Crystal, Symmetry, Case, Functional, Remark, Density of states within about 0.4 eV of the Fermi energy [states/eV per atom]
Pt1 S1 Se1 Sn1 Te2, P3m1, superlattice with a 2 + 2 repeat, r2SCAN, -, 0.335
Ag, -, -, PBEsol, doubtful, 0.261